Q: What does r2SCAN shifted to the HSE06 gap give for LuScN2 [R-3m]?
A: The computed optical absorption onset relative to Eg is 0.90 eV, the optical absorption edge at 10 μm⁻¹ (direct transitions only) is 1.84 eV, the coefficient of direct absorption for 589 nm light is 18 per μm and the η_max of an ideal 0.5 μm thick solar cell (direct transitions only) is 10.3 %.

Task: estimate the r2SCAN shifted to the HSE06 gap + SOC result for monoclinic Sr4GeTeI2 [P2/m, #10].
Answer: computed optical absorption onset relative to Eg 0.10 eV, optical absorption edge at 10 μm⁻¹ (direct transitions only) 1.72 eV, coefficient of direct absorption for 589 nm light 16 per μm and η_max of an ideal 0.5 μm thick solar cell (direct transitions only) 15.0 %

Q: What does r2SCAN+rVV10 shifted to the HSE06 gap give for hexagonal Mo3WSe4S4 [P-6m2, #187]?
A: The computed optical absorption onset relative to Eg is 0.90 eV, the optical absorption edge at 10 μm⁻¹ (direct transitions only) is 2.07 eV, the coefficient of direct absorption for 589 nm light is 11 per μm and the η_max of an ideal 0.5 μm thick solar cell (direct transitions only) is 11.9 %.

Task: estimate the r2SCAN shifted to the HSE06 gap result for monoclinic Rb3CmO4 [P2/c, #13].
Answer: computed optical absorption onset relative to Eg 0.04 eV, optical absorption edge at 10 μm⁻¹ (direct transitions only) 3.05 eV, coefficient of direct absorption for 589 nm light 3.1 per μm and η_max of an ideal 0.5 μm thick solar cell (direct transitions only) 26.2 %

Q: What does r2SCAN shifted to the HSE06 gap give for monoclinic copper arsenide (CuAs2) [P21/c, #14]?
A: The computed optical absorption onset relative to Eg is 0.15 eV, the optical absorption edge at 10 μm⁻¹ (direct transitions only) is 1.56 eV, the coefficient of direct absorption for 589 nm light is 39 per μm and the η_max of an ideal 0.5 μm thick solar cell (direct transitions only) is 28.0 %.

Task: estimate the r2SCAN+U shifted to the HSE06 gap result for Ca2YWO6 [P21/c].
Answer: computed optical absorption onset relative to Eg 0.60 eV, optical absorption edge at 10 μm⁻¹ (direct transitions only) 1.88 eV, coefficient of direct absorption for 589 nm light 1.3 per μm and η_max of an ideal 0.5 μm thick solar cell (direct transitions only) 9.0 %

Q: What does r2SCAN shifted to the HSE06 gap give for monoclinic cesium thallium plutonium oxide (Cs2TlPu3O12) [C2/m, #12]?
A: The computed optical absorption onset relative to Eg is 0.07 eV, the optical absorption edge at 10 μm⁻¹ (direct transitions only) is 2.39 eV, the coefficient of direct absorption for 589 nm light is 0.00 per μm and the η_max of an ideal 0.5 μm thick solar cell (direct transitions only) is 17.9 %.

Task: estimate the r2SCAN+U+rVV10 shifted to the HSE06 gap result for triclinic potassium lead titanium bromide (KPb2TiBr8) [P-1, #2].
Answer: computed optical absorption onset relative to Eg 0.22 eV, optical absorption edge at 10 μm⁻¹ (direct transitions only) 4.03 eV, coefficient of direct absorption for 589 nm light 0.00 per μm and η_max of an ideal 0.5 μm thick solar cell (direct transitions only) 4.1 %

Task: estimate the r2SCAN shifted to the HSE06 gap + SOC result for MgCdTe2 [R3m].
Answer: computed optical absorption onset relative to Eg 0.12 eV, optical absorption edge at 10 μm⁻¹ (direct transitions only) 3.22 eV, coefficient of direct absorption for 589 nm light 1.2 per μm and η_max of an ideal 0.5 μm thick solar cell (direct transitions only) 20.4 %

Task: estimate the r2SCAN shifted to the HSE06 gap result for orthorhombic sodium copper titanium sulfide (NaCuTiS3) [Pnma, #62].
Answer: computed optical absorption onset relative to Eg 0.16 eV, optical absorption edge at 10 μm⁻¹ (direct transitions only) 1.98 eV, coefficient of direct absorption for 589 nm light 16 per μm and η_max of an ideal 0.5 μm thick solar cell (direct transitions only) 25.6 %

Task: estimate the r2SCAN shifted to the HSE06 gap + SOC result for rhombohedral Li2TeI6 [R-3, #148].
Answer: computed optical absorption onset relative to Eg 0.06 eV, optical absorption edge at 10 μm⁻¹ (direct transitions only) 2.26 eV, coefficient of direct absorption for 589 nm light 0.00 per μm and η_max of an ideal 0.5 μm thick solar cell (direct transitions only) 19.0 %

Q: What does r2SCAN shifted to the HSE06 gap give for rhombohedral silver rhodium selenide (AgRhSe2) [R-3m, #166]?
A: The computed optical absorption onset relative to Eg is 0.81 eV, the optical absorption edge at 10 μm⁻¹ (direct transitions only) is 1.81 eV, the coefficient of direct absorption for 589 nm light is 22 per μm and the η_max of an ideal 0.5 μm thick solar cell (direct transitions only) is 12.0 %.